Calculated properties

According to LAK on r²SCAN geometries, an O atom (bonded to 1 Ga and 2 Zn at 1.81 to 1.89 Å) in a-InGaZnO₄ cooled at a rate of 3 × 10¹² K/s (no defects, quench #4) (remark: such values missed their lab check; a learned potential made the glass) has a ¹⁷O quadrupolar coupling constant C_Q of 4.14 MHz.